DFT results

- ScTlGeBr6 (11-20) (P312), 14.0 Å film: r²SCAN IP 6.7 eV
- VMoNbS6 (Cm), 2D slab, 1 layer: r²SCAN IP 6.0 eV
- HgB2C8N8 (P-3m1), sheet, 2 layers: r²SCAN+D3(BJ) IP 10.0 eV
- Sc3Ga2N5 (010) (Immm), 4.4 Å film: LDA IP 4.5 eV